At the r²SCAN+rVV10 with HSE06 band edges level, the In(101)/CaWO<sub>4</sub>(112) (scheelite structure) interface shows an electron Schottky barrier of 1.11 eV.
According to r²SCAN+rVV10, rhombohedral IrF<sub>3</sub>(10-14) covered by orthorhombic ZrO<sub>2</sub>(110) has a W<sub>sep</sub> of 3.40 J/m^2, a shortest distance across the interface of 2.02 Å and an interfacial dipole shift of -2.75 eV.